We ran r2SCAN+rVV10 on NaNpH2Cl8 (space group P-1) and found that its elastic constant (C44) is 6.0 GPa, its elastic constant (C55) is 6.7 GPa, its elastic constant (C66) is 2.1 GPa, its elastic constant (C14) is -2.5 GPa, its elastic constant (C15) is 0.2 GPa and its elastic constant (C16) is -1.5 GPa.
We ran r2SCAN+rVV10 on Rb2PuHfTe4 (space group P2/m) and found that its states at the Fermi level per eV per atom of its element (Pu 6d) is 0.29, its states at the Fermi level per eV per atom of its element (Pu 5f) is 2.28, its states at the Fermi level per eV per atom of its element (Hf 5d) is 0.86, its states at the Fermi level per eV per atom of its element (Te 5s) is 0.003 and its states at the Fermi level per eV per atom of its element (Te 5p) is 0.070.
When Al₂GaPt₈ (space group Immm) is calculated with r²SCAN, the volume is 15 Å³/atom.
We ran r²SCAN on GaMnV (space group I4mm) (remark: metallic, and in good metals electrons carry most of the heat) and found that its bulk over shear modulus is 1.35, its longitudinal sound speed is 5.49 km/s, its transverse sound speed is 3.35 km/s, its mean sound speed is 3.70 km/s, its Debye temperature is 455 K and its minimum lattice thermal conductivity is 1.2 W/(m K).